First-principles data

intermetallic Ti₃Zn₂Ga in P4/mmm, +0.75% (001) biaxial strain | hybrid DFT (HSE06) | density of states within about 0.2 eV of the Fermi level: 0.691 states/eV per atom | energy relative to the unstrained cell: 0.902 meV/atom | mean in-plane stress, positive in tension: 0.985 GPa
intermetallic Pd₂AuZn₃ in P4/mmm, at p = 5 GPa | DFT (r2SCAN) | density of states within about 0.2 eV of the Fermi level: 0.277 states/eV per atom
Ti₆CSb₂ in P6̄2m | DFT (PBEsol) | density of states within about 0.2 eV of the Fermi level: 0.942 states/eV per atom | shear modulus (Hill average): 76.32 GPa | Young's modulus (Hill average): 194.5 GPa | elastic constant C11: 240.4 GPa | elastic constant C12: 92.25 GPa | elastic constant C13: 106.3 GPa
zinc manganese phosphide ZnMnP in P4/nmm | r2SCAN+rVV10 | density of states within about 0.2 eV of the Fermi level: 0.405 states/eV per atom | spin polarisation near the Fermi level: 57.29 % | largest spin moment on one atom: 2.502 μB